* InAlO3 (space group P63/mmc): r2SCAN computed electronic band gap 3.0 eV
* CuAu-ordered CuInS2 (space group P-4m2), +2% uniaxial strain along [100], other dimensions held: PBEsol computed electronic band gap 0.0 eV; vs expt.: unstrained CuInS2 (phase not stated): band gap = 1.45 eV (photocathode material)
* ordered Ta₀.₅Nb₀.₅SeSI₂, ultrathin sheet, +3% in-plane uniaxial strain perpendicular to the shortest lattice vector, other dimensions fixed: PBE computed electronic band gap 1.4 eV
* ordered Hf₀.₇₅Zr₀.₂₅O₂ (space group P4̄m2), at 6 gigapascals: PBEsol computed electronic band gap 4.3 eV
* ordered MoSe₀.₅S₁.₅, ultrathin sheet: PBEsol computed electronic band gap 1.6 eV
* LiAlO₂ (space group P6₃/mmc): vdW-DF-C09 computed electronic band gap 3.7 eV
* InHF₂ (space group P4/mmm), +3% equibiaxial strain in (001): PBE computed electronic band gap 0.8 eV
* GeSi2 (space group C2/m): HSEsol computed electronic band gap 1.0 eV
* ordered TiS₁.₂₅Se₀.₇₅ (space group P3m1), ordered P3m1 structure with 25% unlike-atom pairs: PBE+D3(BJ) computed electronic band gap 0.0 eV
* Si₅C₃Ge₂ (space group Imm2), +1% equibiaxial strain in (001): PBEsol computed electronic band gap 0.0 eV
* ordered Zr₀.₂₅Ti₀.₇₅N (space group Cmmm): HSE03 computed electronic band gap 0.0 eV
* MgPbO₂ (space group P4mm): r2SCAN computed electronic band gap 2.3 eV
* NbV (space group Pm3̄m), lattice fixed to that of NbW: rSCAN computed electronic band gap 0.0 eV
* LaYIn₂O₆ (space group P3m1): LDA computed electronic band gap 1.4 eV
* B₃Sb₂As (space group Imm2): LDA computed electronic band gap 0.7 eV
* ScInGa₂O₆ (space group R3), ordered R3 structure with 50% unlike-atom pairs: PBEsol computed electronic band gap 2.7 eV
* RbVMnO₆ (space group Imma): vdW-DF-C09 computed electronic band gap 0.0 eV
* AlSb: HSE06@PBE computed electronic band gap 1.8 eV; vs expt.: band gap = 1.65 eV (300 K)
* ScIn₂BN₄ (space group P3m1): GW (G0W0 from PBE) computed electronic band gap 1.3 eV
* pyrochlore AgTaO₃ (space group Fd3̄m), -1.2% equibiaxial strain in (110): PBE computed electronic band gap 0.9 eV
* rutile WO₂ (space group P4₂/mnm), +3% equibiaxial strain in (001): LAK computed electronic band gap 0.0 eV
* ordered In₀.₅Ga₀.₅Se, ultrathin sheet, +1.6% uniaxial strain along the shortest lattice vector: PBE computed electronic band gap 1.3 eV
* PtCo3Ti2Si2 (space group Pm): PBEsol computed electronic band gap 0.0 eV
* ZrSeTe, ultrathin sheet, +3% in-plane biaxial strain: r2SCAN computed electronic band gap 0.6 eV
* cassiterite (SnO₂): PBE computed electronic band gap 0.6 eV; vs expt.: band gap = 3.5 eV (approximate)
* Al2AsSb (space group P3m1): PBEsol0 computed electronic band gap 1.5 eV
* ordered W₀.₅Mo₀.₅S₀.₅Te₁.₅ (space group P3m1), ε_[112̄0] = +1%, uniaxial: LDA computed electronic band gap 0.3 eV
* AuScZn2 (space group Fm-3m): revPBE computed electronic band gap 0.0 eV
* ordered Ge₀.₁Si₀.₉ (space group I4̄), lattice fixed to that of SnSi₉: AM05 computed electronic band gap 0.6 eV
* PdNi₃GeSi (space group Pmma), at 3 gigapascals: PBE computed electronic band gap 0.0 eV
* Cd4Se3Te (space group P3m1), -2.4% biaxial strain in the (0001) plane: revPBE (remark: doubtful: so small a gap may close between the k-points) computed electronic band gap 0.0 eV
* ordered Zr₀.₅Ti₀.₅VN₂ (space group P2/m), -1.2% equibiaxial strain in (001): PBE (remark: doubtful) computed electronic band gap 0.0 eV